Computed values

Within rSCAN, AgRu2 in No. 187 (remark: doubtful: it includes the strain energy of another functional's geometry) is found to have a formation energy of 0.31 eV/atom.
Within DFT (LDA), Ga6InP7 in No. 119 (remark: doubtful: it includes the strain energy of another functional's geometry) is found to have a formation energy of -0.37 eV/atom.
Within r2SCAN+rVV10, Al3Os2Ca in No. 123 (remark: doubtful: it includes the strain energy of another functional's geometry) is found to have a formation energy of -0.34 eV/atom.
Within DFT (r2SCAN), Ge8S3Se4Te in R3m is found to have a formation energy of -0.15 eV/atom.
Within WC, Ru2WGe in No. 123 is found to have a formation energy of -0.09 eV/atom.
In2GaAlP3Sb in Cm was studied in OFR2, where its formation energy equals -0.31 eV/atom.
Within SevenNet-0+D3(BJ) (machine-learned potential), lithium metastannate in No. 65 is found to have a formation energy of -2.02 eV/atom.
GaFe2Zr in No. 225 was studied in DFT (r2SCAN), where its formation energy equals -0.09 eV/atom.
Within hybrid DFT (HSE06), PtZrGe in No. 186 is found to have a formation energy of -1.14 eV/atom.
Al3AsSb2 in No. 119 was studied in DFT-PBEsol, where its formation energy equals -0.20 eV/atom.
W4TaMo in No. 65 was studied in PET-OMAD-S (machine-learned potential), where its formation energy equals -0.04 eV/atom.
SrPbCu2O2Te2 in P3m1 was studied in hybrid DFT (HSE06) (remark: doubtful: it includes the strain energy of another functional's geometry), where its formation energy equals -0.89 eV/atom.